Computed values

1. single Al adatom on Al(111) with 25% of the surface-layer atoms replaced by Pd: r²SCAN+rVV10 (remark: not checked against measurements; a lower route may have been missed; the added element's arrangement is assumed) E_exch, barrier for swapping with a top-layer atom 0.415 eV